Simulation summary

Calculations on tetragonal Pd5InAs (P4/mmm) (+2% (001) biaxial strain) with PBE yield a calculated VBM–CBM gap of 0.0 eV.